Computed values

1. Cr₃MnAl₂ (P4mm): r²SCAN theoretical density 5.37 g/cm³, cohesive energy 3.63 eV per atom, total DOS at the Fermi energy 0.436 per eV per atom
2. Cs2PtHg (Cmcm): r²SCAN mean atomic volume 36.7 Å³/atom
3. Sr₃SnOSe₄ (Pca2₁): PET-MAD, harmonic, on a structure that the potential relaxed and DFT didn't MLIP-predicted lowest ω_opt(Γ) (< 0 if imaginary) 39 1/cm, highest Γ-point phonon frequency without LO-TO splitting (machine-learning potential) 615 1/cm, phonon ω_min over cell-doubling q (ML potential, < 0 if imaginary) 26 1/cm, most negative phonon frequency (MLIP, 0 if no imaginary modes) 0 1/cm, MLIP maximum phonon frequency 617 1/cm, MLIP-predicted mean phonon wavenumber 151 1/cm
4. LiSr₄CuNi₂N₄ (Fmmm): r²SCAN mean atomic volume 17.2 Å³/atom
5. K₂Ga₂Te₃ (R32): r²SCANh enthalpy of formation -0.89 eV per atom
6. Ni₂ZnAs₂ (P6₃mc): r²SCAN+rVV10 computed band-gap energy 0.00 eV
7. In₂MoO₅ (Cc): r²SCAN+U (remark: the magnetic order is undecided) net magnetization 0.25 Bohr magnetons per atom
8. Co₃Ni (I4/mmm): r²SCAN theoretical density 9.15 g/cm³, decomposition energy ΔE_d (compound minus competing phases) 16 meV/atom, cohesive energy 4.71 eV per atom, total DOS at the Fermi energy 0.74 per eV per atom
9. Au3Ga5Al (P3m1): r²SCAN enthalpy of formation -0.26 eV per atom
10. Bi₃O₄ (P1̄): r²SCAN+rVV10 mean atomic volume 17.3 Å³/atom
11. MgAuScSiS₄ (P2₁/c): r²SCAN+rVV10 theoretical density 4.35 g/cm³, decomposition energy ΔE_d (compound minus competing phases) 78 meV/atom, cohesive energy 4.64 eV per atom
12. Bi₂O₃ (R3): r²SCAN enthalpy of formation -1.21 eV per atom [experimental value: Bi2O3 (P21/c): formation enthalpy = -573.9 kJ/mol]